First-principles data

transition-state theory on rev-vdW-DF2//r²SCAN+rVV10 gives bis(cyclopentadienyl)ruthenium adsorbed on a full inhibitor layer of butanethiol (bound by BuSH → C4H9S* + ½ H2; 5.7 per nm²) on clean (0001) facet of Ru (1.57 nm² cell, gas at 10 Pa) (remark: not checked against measurements; with estimated vibrations) a log10 of the equilibrium fractional coverage by the intact molecule, ignoring reactions (250 °C) of -8.2.